Rh6CuNiGa8 in I4/mmm
functional: PBEsol
E_form: -0.58 eV atom⁻¹

Sc4O in Cmce
functional: r2SCAN
E_form: -1.26 eV atom⁻¹

tetragonal SrLaFe2O5 in P4/mmm, no. 123
functional: N12
remark: doubtful
E_form: -2.11 eV atom⁻¹

tetragonal Ti2MoGe2 in P4/mbm, no. 127
functional: PBEsol
E_form: -0.62 eV atom⁻¹